[r2SCAN+rVV10] antipolar o-Hf0.5Zr0.5O2 (Pbca) containing 6.25% Al and 3.12% Ti on a cation basis plus compensating V_O on 1.56% of the O sublattice, stress-free, one quasi-random Zr15Hf14Al2TiO63 cell: effective coordination number of Al = 5.7, mean bond length of Al = 1.969 Å, effective coordination number of Hf = 6.7, mean bond length of Hf = 2.126 Å, effective coordination number of Zr = 6.7, mean bond length of Zr = 2.142 Å